O₁₂SbY₆ in R-3 by DFT (r2SCAN) -> net spin magnetisation including spin-orbit coupling 1.00 μB per formula unit